Computed values

## Rb2GeCl4 [P21212]
r2SCAN+rVV10 results
magnetic moment: 0.0 μB/atom

## tetragonal Hf3Te2 [I4/mmm, No. 139]
r2SCAN+D4 results
magnetic moment: 0.0 μB/atom

## Co15Ga16Sn [Fm-3m]
r²SCAN results
remark: the magnetic order is undecided
magnetic moment: 0.0 μB/atom

## triclinic Zn8RhGe6TaO24 [P-1, No. 2]
r2SCANh results
magnetic moment: 0.0 μB/atom

## monoclinic TaNb8Te [P21/c, No. 14]
r²SCAN results
magnetic moment: 0.0 μB/atom

## tetragonal yttrium oxytelluride (Y2O2Te) [I4/mmm, No. 139]
r²SCAN results
magnetic moment: 0.0 μB/atom

## tetragonal LiLaPd6B [P4/nmm, No. 129]
r²SCAN results
magnetic moment: 0.0 μB/atom

## hexagonal Tm6GaSb2 [P-62m, No. 189]
r²SCAN results
remark: 4f moments left out; the magnetic order is undecided
magnetic moment: 0.5 μB/atom

## orthorhombic LiSr2CuAs2 [Pmmn, No. 59]
r2SCAN+rVV10 results
magnetic moment: 0.0 μB/atom

## tetragonal TiTc2 [I4/mmm, No. 139]
r²SCAN results
magnetic moment: 0.0 μB/atom

## GaTeI [Pnnm]
r2SCAN+rVV10 results
magnetic moment: 0.0 μB/atom

## triclinic Fe(HSO4)(SO4) [P1, No. 1]
r2SCAN+U+rVV10 results
magnetic moment: 0.0 μB/atom